Task: estimate the DFT (PBEsol) result for Zn/Zr co-substituted wurtzite AlN with cation-site fractions of 8.33% Zn and 8.33% Zr ((0001)-oriented film at +1% biaxial strain, single Al₄₀Zn₄Zr₄N₄₈ special quasirandom structure, monodomain) (remark: the same calculation in r2SCAN+rVV10 missed its lab check).
Answer: piezoelectric constant d33,f of a clamped film (along its normal) 7.80 pm/V

Task: estimate the scalar-relativistic PBE0 result for the isolated neutral Cu–Pb diatomic system (lowest state found, impact parameter b = 0, vs. Ecm) (remark: not checked against measurements; lacks spin-orbit coupling, which matters here).
Answer: distance of closest approach (at 1 eV) 1.928 Å, distance of closest approach (at 3 eV) 1.825 Å, distance of closest approach (at 10 eV) 1.635 Å, distance of closest approach (at 30 eV) 1.408 Å, distance of closest approach (at 100 eV) 1.148 Å and distance of closest approach (at 300 eV) 0.910 Å

Task: estimate the RPBE on r2SCAN geometries result for interstitial gold (Auᵢ) diffusion in TiC (Fm3̄m, #225) (remark: not checked against measurements).
Answer: migration barrier (in all three dimensions) 4.14 eV, solution energy at the highest saddle (against bulk Au) 11.35 eV, energy of the true interstitial above the lowest form, where it takes a host atom's site 3.73 eV and migration barrier as a true interstitial, never resting on a host atom's site 0.75 eV

Q: What does PBE0-D3(BJ) give for the gas-phase reaction HfH(OMe)3 → HfH(OMe)2 + OMe (remark: not checked against measurements)?
A: The bond dissociation enthalpy at 298 K is 496.1 kJ/mol and the reaction entropy at 298 K and 1 bar is 175 J/(mol K).

Task: estimate the ωB97M-V//ωB97X-D3(BJ) result for the gas-phase dissociative electron attachment e⁻ + 1,3,5-C6H3F3 → C6H3F2⁻ (SMILES Fc1c[c]cc(F)c1) + F (parent molecule: 1,3,5-trifluorobenzene) (remark: not checked against measurements).
Answer: thermochemical threshold energy at 0 K 3.80 eV

Q: What does ωB97M-V/SMD//B3LYP-D4 with no outer waters give for the aqueous conversion of [Ni(HO2)(H2O)5]⁺ (octahedral, triplet, ligand bound by 1 O, protonated at O) to [Ni(HO2)(H2O)4]⁺ (square pyramidal, triplet, ligand bound by 1 O, protonated at O) (balanced by liquid water; ligand, in any protonation state: peroxide) (remark: not checked against measurements)?
A: The standard Gibbs energy change at 25 °C is 19.5 kJ/mol.

Q: What does DFT (r2SCAN) give for H substituting for O in a stack of amorphous HfO₂ sandwiched between TaN(001) electrodes (site coordinated to 3 Hf and 1 Ta, 1.7 Å from the electrode's surface plane at interface 1, 8.0×10¹³ cm⁻²) (remark: one site in one model)?
A: The number of Bader electrons that the electrode gains from the defect is 0.49, the length of the H atom's shortest bond, to Ta is 1.98 Å and the Bader charge of the H atom is -0.65 e.

Q: What does r2SCAN+rVV10 give for the reaction SiCl2(g) → SiCl2* (addition to dangling bonds; the Si atom bridges the two sites) at two neighbouring atoms of a step's edge (bare Si and bare Si) on otherwise hydrogen-covered silicon (001)-(2×1) surface with SB steps in the nonrebonded configuration (4.73 nm² simulation cell)?
A: The length of the new Si-Si bond in the product (shorter of two) is 2.46 Å and the length of the new Si-Si bond in the product (longer of two) is 2.46 Å.